Computed values

LaGaO<sub>3</sub>(100)/SrTiO<sub>3</sub>(110) stack | r2SCAN+rVV10 | work of interfacial separation 3.07 J/m2 | shortest interatomic distance across the interface 1.95 Å | interfacial dipole 0.0497 eV
TaNi<sub>3</sub>(100)/LaZn<sub>5</sub>(11-21) stack | r2SCAN+rVV10 | work of interfacial separation 3.56 J/m2 | shortest interatomic distance across the interface 2.44 Å | work function difference (film minus the substrate) 1.23 eV
Li<sub>2</sub>Se(111)/WSe<sub>2</sub>(0001) stack | r2SCAN+rVV10 | work of interfacial separation 0.280 J/m2 | shortest interatomic distance across the interface 2.97 Å | interfacial dipole -0.0266 eV
Te(10-10)/hexagonal MoTe<sub>2</sub>(0001) stack | r2SCAN+rVV10 | work of interfacial separation 0.291 J/m2 | shortest interatomic distance across the interface 3.54 Å | interfacial dipole 0.0666 eV
I4/mmm Bi2O2Se(101) on P-3m1 SrMg2As2(0001), fit 2 | r2SCAN+rVV10 | work of interfacial separation 1.08 J/m2 | shortest interatomic distance across the interface 1.94 Å | interfacial dipole -0.121 eV
Ga(001)/Al(111) stack | r2SCAN+rVV10 | work of interfacial separation 1.46 J/m2 | shortest interatomic distance across the interface 2.57 Å | work function difference (film minus the substrate) 0.110 eV
Fm-3m Pt(111) on Pnma Ni2Ge(001), fit 4 | r2SCAN+rVV10 | work of interfacial separation 4.10 J/m2 | shortest interatomic distance across the interface 2.41 Å | work function difference (film minus the substrate) 0.967 eV
NbTe<sub>4</sub>(100)/TiC(100) stack | r2SCAN+rVV10 | work of interfacial separation 0.697 J/m2 | shortest interatomic distance across the interface 2.24 Å | work function difference (film minus the substrate) 0.229 eV